According to RPBE, P diffusion along the coincidence interface of Mo(110) with Ti-terminated TiN(111) (matched at 14:13 surface cells, rotated by 0.8°, TiN strained by 0.2% and -2.7%) (remark: the same calculation in r2SCAN missed its lab check; an idealized interface) has a migration barrier of the pair of substitutional P and a vacancy on Mo sites (along [-111]) of 1.26 eV, a migration barrier of the pair of substitutional P and a vacancy on Mo sites (along [1-12]) of 1.26 eV, a migration barrier of the P interstitial or interstitialcy (along [-111]) of 2.49 eV and a migration barrier of the P interstitial or interstitialcy (along [1-12]) of 2.49 eV.